DFT results

Crystal	Space group	Case	Method	Result
SnPtO4	Cmmm	(010) surface, 6.6 Å film	HISS+SOC	ionization potential 8.11 eV
V2MoO6	P42/mnm	(100) surface, 7.0 Å film	PET-OMat-S (machine-learned potential)	E_surf 1.14 J/m2
Cs4BeAs2	R-3m	-	vdW-DF3-opt1	directional harmonic mean hole mass ⟨1/m_h*⟩⁻¹ 1.060 m_e
(100) Cr2Sc2CSi2 surface	C2/m, #12	12.7 Å film	vdW-DF-cx	net spin moment 0.27 Bohr magnetons per atom